tellurite (tellurium dioxide), neutral Te vacancy defect (v(Te)), Te-rich regime by r2SCAN+rVV10 → unrelaxed formation energy 9.35 eV, change of net moment 2 μB
KI, I migration by the vacancy mechanism, rock-salt, charge +1 by RPA+ on r2SCAN's orbitals → migration barrier (one hop, over the shortest distance, 5.02 Å) 0.70 eV
beta-Si3N4 (P63/m), B on Si's site next to a vacancy of N by PBE0 (remark: B_Si–v_N(-2) has rearranged away from the named sites; B_Si–v_N(-4) can rearrange into a lower defect; the host may rearrange around B_Si–v_N(-4); B_Si–v_N(-4) may not be converged) → transition level above valence band (-2/-4) 6.14 eV
YScSe3 (C2/m), Se vacancy, site 4i at 0.25 0 0.74 by HSE (remark: further charges may be stable) → transition level above valence band (+2/+1) 1.39 eV, transition level below conduction band (+2/+1) 0.05 eV, transition level above valence band (+1/0) 1.43 eV, transition level below conduction band (+1/0) 0.01 eV
PdSeO4 (C2/c), N on O's site, site 8f at 0.02 0.23 0.08 by r2SCAN with HSE06 band edges → emission width at 300 K (hole capture at charge -1) 0.40 eV
silver metasilicate (Ag2SiO3) (P2_12_12_1, #19), (010) surface plane, terminated by Ag over O and AgSi, from the bulk band edges by HSE → electron affinity 4.79 eV
TiP-type zirconium monoarsenide, (10-11) surface plane, terminated by a half-occupied layer of As over As and Zr by r²SCAN → surface energy 1.38 J/m2
YSc3(BO3)4 (P-1), (010) surface, ending in O over O and Sc2B2O2, from the bulk band edges by HSE → electron affinity 2.03 eV